cubic Rb₂CdZnF₆ (rubidium cadmium zinc fluoride) (#225) by r2SCAN → onset of strong absorption (10 per μm) 6.225 eV, reflectance at 589 nm 4.356 %, refractive index at 589 nm 1.528, extinction coefficient at 589 nm 0.000, refractive index at 193 nm 1.839, extinction coefficient at 193 nm 0.212
monoclinic AlIn₅P₅As (#8) by RS-DDH → calculated widest gap near the Fermi level 1.349 eV, calculated gap between filled and empty levels 1.349 eV